Simulation summary

## PtPdTeSe3 (010) (Pc), film 12.0 angstroms in thickness
rev-vdW-DF2 results
workfunction: 4.85 eV

## Ir4CoAl5 (110) (P4/mmm), film 4.2 angstroms in thickness
BEEF-vdW results
workfunction: 5.06 eV

## Ni2BiS (Pmma), 2D form, 2 ML
rev-vdW-DF2 results
workfunction: 4.36 eV

## Sc8PdCu2 (110) (C2/m), film 8.9 angstroms in thickness
HSE06 results
workfunction: 3.06 eV

## Zr2Ni2GaSb (110) (I-42d), film 6.3 angstroms in thickness
r²SCAN results
remark: doubtful
workfunction: 3.90 eV

## Rh3Pt (100) (I4/mmm), film 5.7 angstroms in thickness
GGA-PBEsol results
workfunction: 5.24 eV

## Ir8Rh, (100) surface slab, roughly 8 Å in thickness, a {110} face of the cubic parent, outermost iridium substituted with cobalt
r²SCAN results
workfunction: 4.52 eV

## BaMnPF (P4/nmm), (100) surface, 7.9 Å film
HSE06 results
workfunction: 2.69 eV

## ordered W0.4Mo0.6, (110) surface slab, about 9 Å thick, with cobalt in place of the outermost molybdenum
HSE06 results
remark: doubtful: the result may owe much to the strain of another method's geometry
workfunction: 4.28 eV

## NbPd (110) (P4/mmm), film 11.8 angstroms in thickness
GGA-PBEsol results
workfunction: 4.32 eV

## CoNiCu3 (11-20) (R3m), film 5.0 angstroms in thickness
r²SCAN results
workfunction: 4.38 eV

## CuAuO2 (10-10) (P63/mmc), film 12.9 angstroms in thickness
r2SCAN+D4 results
workfunction: 5.89 eV

## D022 WNi3 (100), film 5.3 angstroms in thickness
mBEEF results
workfunction: 4.84 eV

## LaRhP (I41md), (110) surface, 7.2 Å film
r2SCAN+SOC results
workfunction: 3.39 eV

## ordered Mg1.5Zn1.5La (11-20) (R3m), film 7.5 angstroms in thickness
r²SCAN results
workfunction: 3.44 eV

## SnPtO4 (010) (Cmmm), film 6.6 angstroms in thickness
MS0 results
remark: doubtful
workfunction: 6.43 eV

## InBi (101) (P4/nmm), film 6.9 angstroms in thickness
r²SCAN results
workfunction: 4.08 eV

## Pt2AuZn6 (010) (C2/m), film 5.7 angstroms in thickness
HSE06 results
workfunction: 4.43 eV

## ordered MoS0.5Te1.5, Bi on the Te site (BiTe) (site 2 of 3) in a sheet, site fraction 1/18
LDA results
remark: doubtful
workfunction: 5.36 eV

## Au3AgZn4 (R-3m), (11-20) surface, 6.6 Å film
r²SCAN results
workfunction: 4.67 eV

## FePt2, (10-10) film, about 13 Å thick, with Cr for the outermost Fe
r²SCAN results
workfunction: 5.02 eV

## TiNi2Cu (P4/mmm), (110) surface, 10.7 Å film
GGA-PBEsol results
workfunction: 4.71 eV

## La2ScGe2 (P4/mbm), (100) surface, 11.2 Å film
BEEF-vdW results
workfunction: 2.80 eV

## Ba8AuIn2 (001) (C2/m), film 22.7 angstroms in thickness
r2SCAN+D4+SOC results
remark: doubtful: the cells may differ in a second way, such as a distortion that only some of them made, so their differences needn't come from the stated change
workfunction: 2.13 eV